According to DFT-PBEsol, Na2LiRhH6 in Fm-3m has a static dielectric constant κ of 10.8.
Experimentally, MgGa2O4 (spinel, Fd-3m) has a static permittivity of 9.3 (maximum value among ceramics). According to DFT-PBEsol, magnesium gallate in R3m has a static dielectric constant κ of 10.7.
According to r2SCAN+D3(BJ), BaCaAuO2Cl in P2/m has a static dielectric constant κ of 9.4.
At the DFT-PBEsol level, YScAlInN4 in Cm shows a static dielectric constant κ of 45.7.
According to r2SCAN+D4, CaMg2Al2N4 in Cm has a static dielectric constant κ of 14.8.
According to DFT-PBEsol, BeZnGe2As4 in I-4 (remark: doubtful) has a static dielectric constant κ of 16.1.
According to DFT-PBEsol, Sr2TaNO3 in Cmcm (remark: doubtful) has a static dielectric constant κ of 98.4.
According to DFT-PBEsol, Cu2CoIrS4 in Pm (remark: doubtful) has a static dielectric constant κ of 18.8.
According to DFT-r2SCAN, In3AlGa2P6 in Cm has a static dielectric constant κ of 11.8.
At the DFT-PBEsol level, SnSi2N4 in P21/m shows a static dielectric constant κ of 10.4.
According to DFT-PBEsol, SrAl2Te4 in P4/nbm (remark: doubtful) has a static dielectric constant κ of 11.7.
According to DFT-PBEsol, lutetium oxyselenide in P6_3/mmc has a static dielectric constant κ of 13.5.